First-principles data

compound; system; theory; remark; r(I–H) within the adsorbate [Å]
HI* on Si-terminated t-WSi2(112); -; rev-vdW-DF2; some starts fell apart, so it may be short-lived; 1.68
adsorbed HI on Si-terminated TaSi2(10-12) carrying 6.5 pre-adsorbed I per nm²; 1.53 nm² surface supercell; rev-vdW-DF2; "the surface itself rearranges; an adsorbed state may be short-lived; the search may have missed a lower arrangement of the layer"; 1.64